Relaxed structures from a DFT study of these cases:
- bis(2,4-dimethylpentadienyl)ruthenium adsorbed on amorphous Al2O3 with 7.2 OH per nm²
- the reaction O-H* + Ru(dmpd)2 → O-Ru(dmpd)* + Hdmpd (Ru(dmpd)2 = bis(2,4-dimethylpentadienyl)ruthenium) on amorphous Al2O3 with 7.2 OH per nm²
- the reaction Ru(dmpd)2 → Ru(dmpd)* + dmpd* (Ru(dmpd)2 = bis(2,4-dimethylpentadienyl)ruthenium) on amorphous Al2O3 with 7.2 OH per nm²

They can include metastable forms and reference structures, such as a clean host or a free molecule. Learned potentials proposed many of the starting structures, and made any amorphous part.

A slab (Al72H28O122), relaxed in r2SCAN+rVV10 with the first 104 atoms held:
222
Lattice="14.9465 0 0 -0.4733 14.8365 0 0 0 35" pbc="T T F"
H 10.179 3.767 6
H 2.469 11.185 6
H 1.038 0.044 6.198
H 8.275 7.462 6.198
H 3.041 3.541 6.731
H 10.277 10.959 6.731
O 0.355 0.411 6.761
O 10.582 3.503 6.828
O 7.592 7.829 6.761
O 2.872 10.921 6.828
H 12.92 3.476 7.071
H 5.21 10.894 7.071
O 3.419 3.941 7.52
O 10.655 11.36 7.52
H 5.532 0.909 7.611
H 12.769 8.327 7.611
O 12.959 4.206 7.703
H 6.51 6.627 7.696
O 5.249 11.624 7.703
H 13.746 14.045 7.696
O 0.908 3.279 7.923
O 9.609 5.759 7.856
O 8.144 10.697 7.923
O 1.899 13.177 7.856
O 2.869 1.349 8.008
O 5.553 1.782 8.013
O 10.106 8.767 8.008
O 12.79 9.2 8.013
O 9.796 0.95 8.106
Al 0.861 1.464 8.097
Al 9.611 2.621 8.104
O 7.967 3.343 8.13
Al 11.228 4.802 8.081
O 2.086 8.368 8.106
Al 8.097 8.882 8.097
Al 1.901 10.039 8.104
O 0.257 10.761 8.13
Al 3.518 12.22 8.081
O 6.422 5.827 8.281
O 13.659 13.245 8.281
Al 8.092 5.105 8.485
Al 0.382 12.523 8.485
Al 4.02 2.601 8.626
O 11.853 6.381 8.639
Al 11.257 10.019 8.626
O 4.143 13.8 8.639
O 14.058 1.818 8.656
O 6.348 9.236 8.656
Al 2.06 4.405 8.78
Al 10.14 7.227 8.85
Al 9.296 11.824 8.78
Al 2.43 14.646 8.85
Al 14.329 3.702 8.858
Al 6.62 11.12 8.858
O 3.364 5.818 9.201
O 10.6 13.236 9.201
Al 6.812 2.434 9.336
O 10.482 3.667 9.326
Al 14.048 9.853 9.336
O 2.772 11.086 9.326
Al 10.332 0.011 9.432
O 1.192 0.202 9.424
Al 2.622 7.429 9.432
O 8.428 7.62 9.424
O 5.396 3.583 9.509
O 0.506 5.039 9.528
Al 5.085 5.312 9.5
O 12.633 11.001 9.509
O 7.743 12.458 9.528
Al 12.322 12.73 9.5
O 2.82 3.28 9.972
O 10.057 10.698 9.972
Al 12.64 7.015 10.114
Al 4.93 14.433 10.114
O 6.635 0.832 10.174
Al 13.199 1.684 10.16
O 8.344 5.219 10.245
O 13.872 8.251 10.174
Al 5.489 9.102 10.16
O 0.634 12.638 10.245
O 11.574 0.961 10.329
O 3.864 8.38 10.329
O 13.266 3.426 10.36
O 5.556 10.844 10.36
O 3.74 0.205 10.503
O 10.977 7.623 10.503
O 8.234 2.634 10.619
O 0.524 10.052 10.619
Al 7.493 6.852 10.739
O 1.411 7.275 10.674
Al -0.216 14.27 10.739
O 8.648 14.694 10.674
Al 9.451 3.925 10.782
Al 1.741 11.344 10.782
O 5.783 6.028 10.955
O 13.02 13.446 10.955
O 13.334 5.786 11.122
O 5.624 13.205 11.122
Al 0.322 5.853 11.183
Al 7.559 13.271 11.183
O 14.385 0.993 11.252
O 6.675 8.411 11.252
Al 7.978 1.094 11.604
Al 0.268 8.512 11.604
Al 2.664 3.558 11.641
Al 9.902 10.976 11.642
Al 12.512 4.325 11.703
Al 4.796 11.752 11.705
O 10.706 4.461 11.956
O 2.993 11.868 11.957
Al 2.947 0.416 12.092
Al 11.053 0.918 12.084
Al 10.179 7.833 12.089
Al 3.344 8.332 12.079
O 1.128 4.38 12.193
O 8.623 6.935 12.21
O 8.366 11.792 12.192
O 0.911 14.372 12.201
O 4.007 4.343 12.497
O 11.251 11.752 12.503
O 9.553 1.701 12.568
O 2.831 2.109 12.582
O 0.144 6.92 12.619
O 1.841 9.117 12.566
O 10.061 9.523 12.58
O 7.386 14.336 12.621
O 12.366 2.038 12.665
Al 5.188 5.746 12.69
O 4.65 9.45 12.671
Al 12.429 13.175 12.685
O 6.648 1.694 12.777
O 13.911 9.107 12.808
Al 13.964 1.231 12.902
Al 6.246 8.654 12.898
O 3.714 6.917 13.068
O 10.961 14.334 13.064
O 11.389 7.205 13.176
O 3.681 14.622 13.179
O 6.656 4.769 13.315
O 13.894 12.186 13.302
O 12.699 4.533 13.512
O 6.231 7.064 13.532
O 4.987 11.939 13.514
O 13.475 14.473 13.524
Al 7.824 6.287 13.708
Al 0.144 13.72 13.72
Al 5.429 0.789 13.796
Al 6.655 3.113 13.83
Al 10.838 4.85 13.814
Al 12.663 8.199 13.8
Al 13.846 10.549 13.798
Al 3.1 12.288 13.831
Al 0.687 3.834 13.872
Al 7.917 11.257 13.871
O 14.479 2.517 13.956
Al 3.674 3.422 14.038
O 6.78 9.921 13.962
Al 10.898 10.85 14.047
Al 9.488 2.052 14.312
O 9.114 5.164 14.35
Al 0.337 6.864 14.322
Al 1.809 9.459 14.296
Al 7.578 14.291 14.326
O 1.438 12.663 14.363
O 5.074 2.462 14.5
Al 12.567 2.786 14.46
O 10.805 3.167 14.54
O 12.303 9.876 14.497
Al 4.851 10.213 14.461
O 3.087 10.586 14.55
H 8.687 4.243 14.662
O 8.09 2.943 14.797
O 2.062 3.135 14.788
O 0.107 5.197 14.803
O 0.382 10.403 14.798
O 9.288 10.537 14.791
H 0.786 11.358 14.824
O 7.346 12.617 14.805
O 1.265 0.096 14.939
O 9.5 0.331 14.879
O 3.981 5.084 14.903
Al 3.505 6.97 14.936
O 13.632 7.216 14.93
O 8.571 7.465 14.915
O 1.768 7.763 14.884
O 11.2 12.493 14.91
Al 10.743 14.395 14.933
O 5.925 14.636 14.924
Al 13.164 5.428 15.098
Al 5.45 12.852 15.099
O 12.317 1.09 15.175
O 4.591 8.51 15.179
O 11.39 5.754 15.337
O 3.699 13.161 15.361
Al 1.56 1.654 15.681
Al 8.768 9.053 15.655
Al 2.106 13.891 15.782
O 13.119 3.788 15.946
H 4.028 5.017 15.873
Al 9.862 6.512 15.856
O 5.413 11.198 15.943
H 11.233 12.446 15.883
H 12.655 0.964 16.07
H 4.889 8.411 16.092
O 3.075 0.862 16.288
H 13.929 3.411 16.349
H 6.217 10.811 16.347
O 10.278 8.296 16.358
O 3.556 6.667 16.692
O 10.827 14.08 16.689
O 0.392 2.25 16.823
O 7.582 9.597 16.799
H 3.69 1.109 16.978
H 10.804 8.559 17.113
O 1.414 13.298 17.248
O 9.175 5.88 17.295
H 2.973 7.14 17.282
H 10.268 14.57 17.29
H 9.284 4.963 17.539
H 0.193 1.71 17.59
H 7.406 9.059 17.573
H 1.776 12.52 17.668

A slab (Al72H28O122), relaxed in r2SCAN+rVV10 with the first 104 atoms held:
222
Lattice="14.9465 0 0 -0.4733 14.8365 0 0 0 35" pbc="T T F"
H 10.179 3.767 6
H 2.469 11.185 6
H 1.038 0.044 6.198
H 8.275 7.462 6.198
H 3.041 3.541 6.731
H 10.277 10.959 6.731
O 0.355 0.411 6.761
O 10.582 3.503 6.828
O 7.592 7.829 6.761
O 2.872 10.921 6.828
H 12.92 3.476 7.071
H 5.21 10.894 7.071
O 3.419 3.941 7.52
O 10.655 11.36 7.52
H 5.532 0.909 7.611
H 12.769 8.327 7.611
O 12.959 4.206 7.703
H 6.51 6.627 7.696
O 5.249 11.624 7.703
H 13.746 14.045 7.696
O 0.908 3.279 7.923
O 9.609 5.759 7.856
O 8.144 10.697 7.923
O 1.899 13.177 7.856
O 2.869 1.349 8.008
O 5.553 1.782 8.013
O 10.106 8.767 8.008
O 12.79 9.2 8.013
O 9.796 0.95 8.106
Al 0.861 1.464 8.097
Al 9.611 2.621 8.104
O 7.967 3.343 8.13
Al 11.228 4.802 8.081
O 2.086 8.368 8.106
Al 8.097 8.882 8.097
Al 1.901 10.039 8.104
O 0.257 10.761 8.13
Al 3.518 12.22 8.081
O 6.422 5.827 8.281
O 13.659 13.245 8.281
Al 8.092 5.105 8.485
Al 0.382 12.523 8.485
Al 4.02 2.601 8.626
O 11.853 6.381 8.639
Al 11.257 10.019 8.626
O 4.143 13.8 8.639
O 14.058 1.818 8.656
O 6.348 9.236 8.656
Al 2.06 4.405 8.78
Al 10.14 7.227 8.85
Al 9.296 11.824 8.78
Al 2.43 14.646 8.85
Al 14.329 3.702 8.858
Al 6.62 11.12 8.858
O 3.364 5.818 9.201
O 10.6 13.236 9.201
Al 6.812 2.434 9.336
O 10.482 3.667 9.326
Al 14.048 9.853 9.336
O 2.772 11.086 9.326
Al 10.332 0.011 9.432
O 1.192 0.202 9.424
Al 2.622 7.429 9.432
O 8.428 7.62 9.424
O 5.396 3.583 9.509
O 0.506 5.039 9.528
Al 5.085 5.312 9.5
O 12.633 11.001 9.509
O 7.743 12.458 9.528
Al 12.322 12.73 9.5
O 2.82 3.28 9.972
O 10.057 10.698 9.972
Al 12.64 7.015 10.114
Al 4.93 14.433 10.114
O 6.635 0.832 10.174
Al 13.199 1.684 10.16
O 8.344 5.219 10.245
O 13.872 8.251 10.174
Al 5.489 9.102 10.16
O 0.634 12.638 10.245
O 11.574 0.961 10.329
O 3.864 8.38 10.329
O 13.266 3.426 10.36
O 5.556 10.844 10.36
O 3.74 0.205 10.503
O 10.977 7.623 10.503
O 8.234 2.634 10.619
O 0.524 10.052 10.619
Al 7.493 6.852 10.739
O 1.411 7.275 10.674
Al -0.216 14.27 10.739
O 8.648 14.694 10.674
Al 9.451 3.925 10.782
Al 1.741 11.344 10.782
O 5.783 6.028 10.955
O 13.02 13.446 10.955
O 13.334 5.786 11.122
O 5.624 13.205 11.122
Al 0.322 5.853 11.183
Al 7.559 13.271 11.183
O 14.385 0.993 11.252
O 6.675 8.411 11.252
Al 7.978 1.094 11.604
Al 0.268 8.512 11.604
Al 2.662 3.554 11.643
Al 9.899 10.97 11.643
Al 12.511 4.328 11.701
Al 4.802 11.747 11.701
O 10.707 4.464 11.953
O 2.997 11.883 11.953
Al 2.941 0.412 12.088
Al 11.051 0.921 12.083
Al 10.176 7.829 12.088
Al 3.341 8.339 12.083
O 1.126 4.377 12.192
O 8.62 6.932 12.21
O 8.362 11.795 12.191
O 0.91 14.351 12.211
O 4.004 4.339 12.501
O 11.24 11.757 12.504
O 9.552 1.701 12.57
O 2.819 2.1 12.576
O 0.145 6.92 12.62
O 1.842 9.119 12.569
O 10.052 9.516 12.575
O 7.382 14.338 12.62
O 12.364 2.045 12.664
Al 5.187 5.751 12.689
O 4.654 9.463 12.665
Al 12.424 13.169 12.688
O 6.64 1.695 12.771
O 13.875 9.113 12.771
Al 13.958 1.242 12.898
Al 6.247 8.66 12.898
O 3.725 6.921 13.064
O 10.963 14.34 13.064
O 11.379 7.19 13.18
O 3.671 14.61 13.178
O 6.648 4.771 13.323
O 13.883 12.189 13.323
O 12.702 4.535 13.511
O 6.233 7.069 13.533
O 4.993 11.952 13.511
O 13.47 14.488 13.532
Al 7.822 6.293 13.712
Al 0.113 13.713 13.713
Al 5.424 0.788 13.783
Al 6.651 3.112 13.832
Al 10.84 4.873 13.809
Al 12.659 8.206 13.784
Al 13.886 10.53 13.832
Al 3.129 12.289 13.81
Al 0.685 3.843 13.872
Al 7.921 11.262 13.871
O 14.488 2.513 13.96
Al 3.675 3.435 14.047
O 6.779 9.929 13.962
Al 10.911 10.856 14.051
Al 9.489 2.059 14.313
O 9.112 5.169 14.345
Al 0.34 6.879 14.325
Al 1.777 9.477 14.312
O 1.401 12.586 14.345
Al 7.577 14.298 14.324
O 5.065 2.455 14.498
Al 12.559 2.796 14.459
O 10.8 3.182 14.533
O 12.3 9.873 14.498
Al 4.848 10.213 14.46
O 3.09 10.598 14.534
H 8.693 4.256 14.66
H 0.981 11.674 14.66
O 8.083 2.935 14.797
O 2.059 3.126 14.788
O 0.11 5.204 14.806
O 0.372 10.353 14.797
O 9.294 10.546 14.788
O 7.347 12.623 14.805
O 1.335 0.052 14.923
O 9.497 0.334 14.881
O 3.97 5.085 14.907
Al 3.504 6.982 14.933
O 13.626 7.218 14.919
O 8.57 7.469 14.922
O 1.788 7.753 14.88
O 11.204 12.505 14.91
Al 10.742 14.402 14.933
O 5.917 14.636 14.919
Al 13.165 5.437 15.096
Al 5.455 12.857 15.094
O 12.306 1.1 15.174
O 4.597 8.518 15.176
O 11.39 5.756 15.344
O 3.681 13.174 15.342
Al 1.536 1.644 15.657
Al 8.771 9.062 15.653
O 13.115 3.792 15.942
H 4.012 5.037 15.88
Al 9.866 6.521 15.863
O 5.405 11.213 15.942
H 11.24 12.461 15.884
Al 2.158 13.94 15.865
H 12.574 1.009 16.098
H 4.902 8.409 16.085
H 13.922 3.407 16.344
H 6.21 10.826 16.347
O 3.041 0.884 16.363
O 10.276 8.304 16.361
O 3.587 6.675 16.692
O 10.829 14.103 16.696
O 0.345 2.198 16.791
O 7.579 9.612 16.79
H 3.608 1.167 17.081
H 10.838 8.584 17.083
O 9.167 5.878 17.29
H 2.976 7.116 17.279
O 1.465 13.296 17.294
H 10.17 14.485 17.274
H 1.59 12.382 17.542
H 0.154 1.657 17.559
H 9.322 4.973 17.556
H 7.408 9.083 17.571

A slab (Al72C7H38O122Ru), relaxed in r2SCAN+rVV10 with the first 104 atoms held:
240
Lattice="14.9465 0 0 -0.4733 14.8365 0 0 0 35" pbc="T T F"
H 10.179 3.767 6
H 2.469 11.185 6
H 1.038 0.044 6.198
H 8.275 7.462 6.198
H 3.041 3.541 6.731
H 10.277 10.959 6.731
O 0.355 0.411 6.761
O 10.582 3.503 6.828
O 7.592 7.829 6.761
O 2.872 10.921 6.828
H 12.92 3.476 7.071
H 5.21 10.894 7.071
O 3.419 3.941 7.52
O 10.655 11.36 7.52
H 5.532 0.909 7.611
H 12.769 8.327 7.611
O 12.959 4.206 7.703
H 6.51 6.627 7.696
O 5.249 11.624 7.703
H 13.746 14.045 7.696
O 0.908 3.279 7.923
O 9.609 5.759 7.856
O 8.144 10.697 7.923
O 1.899 13.177 7.856
O 2.869 1.349 8.008
O 5.553 1.782 8.013
O 10.106 8.767 8.008
O 12.79 9.2 8.013
O 9.796 0.95 8.106
Al 0.861 1.464 8.097
Al 9.611 2.621 8.104
O 7.967 3.343 8.13
Al 11.228 4.802 8.081
O 2.086 8.368 8.106
Al 8.097 8.882 8.097
Al 1.901 10.039 8.104
O 0.257 10.761 8.13
Al 3.518 12.22 8.081
O 6.422 5.827 8.281
O 13.659 13.245 8.281
Al 8.092 5.105 8.485
Al 0.382 12.523 8.485
Al 4.02 2.601 8.626
O 11.853 6.381 8.639
Al 11.257 10.019 8.626
O 4.143 13.8 8.639
O 14.058 1.818 8.656
O 6.348 9.236 8.656
Al 2.06 4.405 8.78
Al 10.14 7.227 8.85
Al 9.296 11.824 8.78
Al 2.43 14.646 8.85
Al 14.329 3.702 8.858
Al 6.62 11.12 8.858
O 3.364 5.818 9.201
O 10.6 13.236 9.201
Al 6.812 2.434 9.336
O 10.482 3.667 9.326
Al 14.048 9.853 9.336
O 2.772 11.086 9.326
Al 10.332 0.011 9.432
O 1.192 0.202 9.424
Al 2.622 7.429 9.432
O 8.428 7.62 9.424
O 5.396 3.583 9.509
O 0.506 5.039 9.528
Al 5.085 5.312 9.5
O 12.633 11.001 9.509
O 7.743 12.458 9.528
Al 12.322 12.73 9.5
O 2.82 3.28 9.972
O 10.057 10.698 9.972
Al 12.64 7.015 10.114
Al 4.93 14.433 10.114
O 6.635 0.832 10.174
Al 13.199 1.684 10.16
O 8.344 5.219 10.245
O 13.872 8.251 10.174
Al 5.489 9.102 10.16
O 0.634 12.638 10.245
O 11.574 0.961 10.329
O 3.864 8.38 10.329
O 13.266 3.426 10.36
O 5.556 10.844 10.36
O 3.74 0.205 10.503
O 10.977 7.623 10.503
O 8.234 2.634 10.619
O 0.524 10.052 10.619
Al 7.493 6.852 10.739
O 1.411 7.275 10.674
Al -0.216 14.27 10.739
O 8.648 14.694 10.674
Al 9.451 3.925 10.782
Al 1.741 11.344 10.782
O 5.783 6.028 10.955
O 13.02 13.446 10.955
O 13.334 5.786 11.122
O 5.624 13.205 11.122
Al 0.322 5.853 11.183
Al 7.559 13.271 11.183
O 14.385 0.993 11.252
O 6.675 8.411 11.252
Al 7.978 1.094 11.604
Al 0.268 8.512 11.604
Al 2.66 3.558 11.644
Al 9.901 10.974 11.641
Al 12.511 4.325 11.702
Al 4.802 11.746 11.7
O 10.704 4.466 11.954
O 2.994 11.88 11.961
Al 2.936 0.418 12.087
Al 11.051 0.924 12.083
Al 10.179 7.833 12.088
Al 3.341 8.337 12.084
O 1.125 4.384 12.192
O 8.621 6.937 12.211
O 8.364 11.793 12.19
O 0.916 14.339 12.201
O 4.003 4.342 12.507
O 11.244 11.759 12.498
O 9.55 1.702 12.568
O 2.807 2.102 12.569
O 0.144 6.924 12.62
O 1.842 9.122 12.57
O 10.059 9.522 12.578
O 7.388 14.336 12.621
O 12.36 2.055 12.653
Al 5.187 5.751 12.69
O 4.654 9.46 12.668
Al 12.421 13.173 12.687
O 6.644 1.694 12.773
O 13.884 9.119 12.776
Al 13.951 1.247 12.897
Al 6.249 8.658 12.897
O 3.724 6.922 13.068
O 10.962 14.344 13.066
O 11.385 7.201 13.178
O 3.654 14.633 13.205
O 6.654 4.774 13.315
O 13.892 12.193 13.321
O 12.699 4.542 13.511
O 6.233 7.069 13.534
O 4.995 11.946 13.509
O 13.465 14.488 13.525
Al 7.823 6.293 13.71
Al 0.11 13.716 13.701
Al 5.427 0.799 13.796
Al 6.653 3.116 13.826
Al 10.84 4.867 13.81
Al 12.666 8.21 13.784
Al 13.89 10.536 13.832
Al 3.13 12.271 13.816
Al 0.687 3.843 13.874
Al 7.926 11.259 13.87
O 14.476 2.525 13.953
O 6.782 9.927 13.963
Al 10.912 10.851 14.042
Al 3.677 3.442 14.059
Al 9.487 2.06 14.31
O 9.113 5.169 14.348
Al 0.341 6.878 14.323
Al 1.774 9.475 14.312
Al 7.59 14.299 14.325
O 1.407 12.606 14.383
O 5.072 2.466 14.494
Al 12.564 2.804 14.461
O 10.803 3.176 14.534
O 12.306 9.877 14.501
Al 4.854 10.209 14.462
O 3.091 10.592 14.542
H 8.689 4.253 14.659
H 0.985 11.684 14.683
O 8.085 2.942 14.796
O 2.063 3.138 14.783
O 0.11 5.207 14.804
O 0.378 10.368 14.803
O 9.297 10.542 14.788
O 7.354 12.621 14.802
O 1.314 0.078 14.878
O 9.51 0.34 14.882
O 3.986 5.095 14.916
Al 3.505 6.981 14.938
O 13.629 7.223 14.923
O 8.566 7.468 14.925
O 1.786 7.755 14.883
O 11.207 12.5 14.902
Al 10.757 14.408 14.941
O 5.928 14.636 14.915
Al 13.166 5.441 15.095
Al 5.471 12.858 15.086
O 12.332 1.108 15.175
O 4.602 8.516 15.181
O 11.389 5.76 15.34
O 3.697 13.171 15.332
Al 1.562 1.655 15.683
Al 8.771 9.061 15.652
Al 2.226 14.067 15.759
O 13.113 3.804 15.943
H 4.038 5.034 15.886
Al 9.863 6.516 15.861
O 5.41 11.214 15.942
H 11.261 12.442 15.872
H 12.82 0.955 15.994
H 4.914 8.403 16.087
H 13.915 3.396 16.341
H 6.214 10.825 16.346
O 3.003 0.908 16.438
O 10.271 8.298 16.364
O 0.252 2.167 16.73
O 3.581 6.683 16.701
O 10.845 14.064 16.688
O 7.58 9.61 16.792
H 10.868 8.592 17.051
O 9.174 5.867 17.294
H 2.983 7.149 17.282
H 10.433 14.659 17.312
O 1.694 13.525 17.376
H 9.285 4.943 17.512
H 7.41 9.069 17.565
H 0.409 1.984 17.661
H 1.8 12.643 17.732
H 5.404 2.566 18.116
H 3.124 3.226 18.249
Ru 2.823 0.473 18.421
C 2.889 2.494 19.02
H 6.055 1.246 19.099
C 5.407 2.124 19.113
C 4.005 1.781 19.537
H 2.051 2.781 19.645
H 5.84 2.858 19.799
H 0.118 14.466 19.767
C 1.38 0.365 19.922
H 1.003 1.333 20.233
C 3.813 0.571 20.298
H 1.473 12.631 20.382
C 2.131 14.671 20.44
H 4.722 0.018 20.522
H 3.209 12.811 20.701
C 2.223 13.239 20.89
H 2.021 13.161 21.963

A slab (Al72C7H38O122Ru), relaxed in r2SCAN+rVV10 with the first 104 atoms held:
240
Lattice="14.9465 0 0 -0.4733 14.8365 0 0 0 35" pbc="T T F"
H 10.179 3.767 6
H 2.469 11.185 6
H 1.038 0.044 6.198
H 8.275 7.462 6.198
H 3.041 3.541 6.731
H 10.277 10.959 6.731
O 0.355 0.411 6.761
O 10.582 3.503 6.828
O 7.592 7.829 6.761
O 2.872 10.921 6.828
H 12.92 3.476 7.071
H 5.21 10.894 7.071
O 3.419 3.941 7.52
O 10.655 11.36 7.52
H 5.532 0.909 7.611
H 12.769 8.327 7.611
O 12.959 4.206 7.703
H 6.51 6.627 7.696
O 5.249 11.624 7.703
H 13.746 14.045 7.696
O 0.908 3.279 7.923
O 9.609 5.759 7.856
O 8.144 10.697 7.923
O 1.899 13.177 7.856
O 2.869 1.349 8.008
O 5.553 1.782 8.013
O 10.106 8.767 8.008
O 12.79 9.2 8.013
O 9.796 0.95 8.106
Al 0.861 1.464 8.097
Al 9.611 2.621 8.104
O 7.967 3.343 8.13
Al 11.228 4.802 8.081
O 2.086 8.368 8.106
Al 8.097 8.882 8.097
Al 1.901 10.039 8.104
O 0.257 10.761 8.13
Al 3.518 12.22 8.081
O 6.422 5.827 8.281
O 13.659 13.245 8.281
Al 8.092 5.105 8.485
Al 0.382 12.523 8.485
Al 4.02 2.601 8.626
O 11.853 6.381 8.639
Al 11.257 10.019 8.626
O 4.143 13.8 8.639
O 14.058 1.818 8.656
O 6.348 9.236 8.656
Al 2.06 4.405 8.78
Al 10.14 7.227 8.85
Al 9.296 11.824 8.78
Al 2.43 14.646 8.85
Al 14.329 3.702 8.858
Al 6.62 11.12 8.858
O 3.364 5.818 9.201
O 10.6 13.236 9.201
Al 6.812 2.434 9.336
O 10.482 3.667 9.326
Al 14.048 9.853 9.336
O 2.772 11.086 9.326
Al 10.332 0.011 9.432
O 1.192 0.202 9.424
Al 2.622 7.429 9.432
O 8.428 7.62 9.424
O 5.396 3.583 9.509
O 0.506 5.039 9.528
Al 5.085 5.312 9.5
O 12.633 11.001 9.509
O 7.743 12.458 9.528
Al 12.322 12.73 9.5
O 2.82 3.28 9.972
O 10.057 10.698 9.972
Al 12.64 7.015 10.114
Al 4.93 14.433 10.114
O 6.635 0.832 10.174
Al 13.199 1.684 10.16
O 8.344 5.219 10.245
O 13.872 8.251 10.174
Al 5.489 9.102 10.16
O 0.634 12.638 10.245
O 11.574 0.961 10.329
O 3.864 8.38 10.329
O 13.266 3.426 10.36
O 5.556 10.844 10.36
O 3.74 0.205 10.503
O 10.977 7.623 10.503
O 8.234 2.634 10.619
O 0.524 10.052 10.619
Al 7.493 6.852 10.739
O 1.411 7.275 10.674
Al -0.216 14.27 10.739
O 8.648 14.694 10.674
Al 9.451 3.925 10.782
Al 1.741 11.344 10.782
O 5.783 6.028 10.955
O 13.02 13.446 10.955
O 13.334 5.786 11.122
O 5.624 13.205 11.122
Al 0.322 5.853 11.183
Al 7.559 13.271 11.183
O 14.385 0.993 11.252
O 6.675 8.411 11.252
Al 7.978 1.094 11.604
Al 0.268 8.512 11.604
Al 2.659 3.558 11.644
Al 9.901 10.975 11.641
Al 12.512 4.325 11.703
Al 4.803 11.746 11.7
O 10.705 4.465 11.954
O 2.994 11.88 11.961
Al 2.936 0.419 12.087
Al 11.051 0.925 12.083
Al 10.18 7.833 12.089
Al 3.341 8.337 12.085
O 1.123 4.384 12.19
O 8.622 6.937 12.21
O 8.363 11.793 12.19
O 0.915 14.339 12.203
O 4.002 4.343 12.506
O 11.244 11.758 12.498
O 9.55 1.704 12.568
O 2.805 2.102 12.566
O 0.143 6.925 12.62
O 1.842 9.122 12.57
O 10.06 9.523 12.578
O 7.388 14.336 12.621
O 12.36 2.055 12.654
Al 5.188 5.751 12.69
O 4.655 9.46 12.667
Al 12.421 13.173 12.687
O 6.645 1.693 12.774
O 13.884 9.12 12.776
Al 13.952 1.247 12.898
Al 6.249 8.658 12.898
O 3.724 6.922 13.069
O 10.96 14.344 13.066
O 11.386 7.202 13.178
O 3.654 14.637 13.205
O 6.657 4.774 13.311
O 13.892 12.193 13.322
O 12.699 4.541 13.512
O 6.234 7.069 13.534
O 4.997 11.943 13.508
O 13.463 14.488 13.523
Al 7.825 6.293 13.709
Al 0.108 13.717 13.704
Al 5.425 0.802 13.801
Al 6.657 3.118 13.824
Al 10.841 4.866 13.811
Al 12.666 8.21 13.785
Al 13.89 10.537 13.832
Al 3.13 12.266 13.816
Al 0.686 3.843 13.873
Al 7.926 11.259 13.87
O 14.476 2.524 13.955
O 6.783 9.926 13.964
Al 10.911 10.849 14.042
Al 3.679 3.447 14.059
Al 9.488 2.06 14.311
O 9.114 5.169 14.347
Al 0.341 6.878 14.324
Al 1.773 9.474 14.312
Al 7.589 14.3 14.325
O 1.408 12.607 14.387
O 5.076 2.473 14.492
Al 12.566 2.803 14.462
O 10.804 3.176 14.536
O 12.306 9.878 14.5
Al 4.855 10.209 14.462
O 3.092 10.588 14.542
H 8.691 4.254 14.661
H 0.985 11.685 14.685
O 8.085 2.941 14.798
O 2.064 3.145 14.777
O 0.109 5.207 14.803
O 0.378 10.368 14.804
O 9.296 10.541 14.788
O 7.354 12.622 14.802
O 1.303 0.076 14.886
O 9.51 0.34 14.883
O 3.993 5.097 14.916
Al 3.507 6.982 14.94
O 13.629 7.223 14.923
O 8.569 7.468 14.921
O 1.787 7.755 14.883
O 11.206 12.499 14.901
Al 10.755 14.406 14.94
O 5.928 14.637 14.917
Al 13.166 5.441 15.095
Al 5.471 12.857 15.085
O 12.331 1.106 15.175
O 4.605 8.516 15.181
O 11.39 5.76 15.341
O 3.699 13.167 15.322
Al 1.579 1.657 15.68
Al 8.77 9.06 15.653
Al 2.237 14.078 15.748
O 13.116 3.803 15.944
H 4.048 5.036 15.887
Al 9.864 6.517 15.861
O 5.411 11.214 15.942
H 11.256 12.442 15.872
H 12.808 0.955 16.001
H 4.931 8.399 16.082
H 13.922 3.402 16.339
H 6.214 10.825 16.347
O 3.045 0.924 16.382
O 10.27 8.299 16.368
O 0.287 2.177 16.742
O 3.581 6.68 16.701
O 10.843 14.061 16.687
O 7.576 9.605 16.791
H 10.843 8.582 17.079
H 5.239 2.741 17.302
O 9.171 5.867 17.291
H 2.998 7.159 17.288
H 10.425 14.651 17.312
O 1.767 13.577 17.4
H 9.292 4.947 17.519
H 7.413 9.071 17.57
H 0.435 2.034 17.68
H 1.703 12.695 17.763
H 6.337 1.561 18.014
C 5.62 2.351 18.248
H 3.079 3.195 18.234
Ru 3.13 0.429 18.371
H 6.151 3.162 18.755
C 3.189 2.435 19.007
C 4.484 1.852 19.097
H 5.641 0.152 19.679
C 4.664 0.615 19.805
H 2.581 2.623 19.884
H 4.41 12.835 20.003
C 2.277 0.147 20.279
C 3.171 14.585 20.312
H 2.719 12.489 20.407
H 1.086 14.172 20.386
C 3.558 13.159 20.602
H 1.936 1.076 20.717
H 3.822 13.043 21.657
